First-principles data

BeZnSe2 (space group I-42d)
functional: B3LYP
formation energy: -0.95 eV/atom

Ti3Y4GeO14 (space group R-3m)
functional: r2SCAN meta-GGA
formation energy: -3.45 eV/atom

AlTe (space group P6_3/mmc), spin-paired calculation
functional: r²SCAN+rVV10
formation energy: -0.44 eV/atom

cubic FeSrO3
functional: BEEF-vdW
formation energy: -2.03 eV/atom

ζ-Fe2N-type W2C
functional: DFT (PBEsol)
formation energy: -0.09 eV/atom
observed: W2C (P-3m1): formation enthalpy = -26.4 kJ/mol, or -0.0912 eV/atom (298 K)

Hf3Si2 (space group P4/mbm)
functional: DFT (PBEsol)
formation energy: -0.87 eV/atom

In5AsP4 (space group I-4)
functional: r²SCAN+rVV10
formation energy: -0.35 eV/atom

ZnRu5V4 (space group P4/mmm)
functional: r2SCAN meta-GGA
formation energy: -0.35 eV/atom

Ba4GaO (space group P21/m)
functional: r2SCAN meta-GGA
formation energy: -1.06 eV/atom

Al4GeS4 (space group F-43m)
functional: r2SCAN meta-GGA
formation energy: -0.89 eV/atom

Sr3MoO6 (space group R-3)
functional: r2SCAN meta-GGA
formation energy: -2.86 eV/atom

HgRb2Se2 (space group Ibam)
functional: r²SCAN+rVV10
formation energy: -0.99 eV/atom